## In3BN4 in #215, pressure: 9 GPa
DFT-LDA results
density of states within about 0.2 eV of the Fermi level: 0.024 states/eV per atom